DFT results

## Ga$_{5}$AlP$_{3}$N$_{3}$ in Cm
PBE results
E$_{mix}$ (ref. Ga$_{5}$AlN$_{6}$ and Ga$_{5}$AlP$_{6}$, both Cm): 172.6 meV/atom

## Ga$_{5}$AlPN$_{5}$ in Cm
PBEsol+D3 results
remark: doubtful: it includes the strain energy of another functional's geometry
E$_{mix}$ (ref. Ga$_{5}$AlN$_{6}$ and Ga$_{5}$AlP$_{6}$, both Cm): 131.8 meV/atom

## Ga$_{5}$AlP$_{5}$N in Cm
PBEsol+D3 results
remark: doubtful: it includes the strain energy of another functional's geometry
E$_{mix}$ (ref. Ga$_{5}$AlN$_{6}$ and Ga$_{5}$AlP$_{6}$, both Cm): 79.95 meV/atom